Simulation summary

tetragonal In2SnGeBr6 in P4mm, no. 99 / r2SCAN+rVV10 / hole mass (in the ab plane) 0.11 m_e / hole mass (along c) 0.14 m_e
tetragonal CaRuRhGe2 in I-4m2, no. 119 / r2SCAN / field gradient Vzz (Ca) -2.81 ×10²¹ V/m² / field gradient's asymmetry (Ca) 0.00 / quadrupole coupling size (Ca) 2.77 MHz / highest NQR line (Ca) 0.594 MHz / field gradient Vzz (Ru) 2.12 ×10²¹ V/m² / field gradient's asymmetry (Ru) 0.00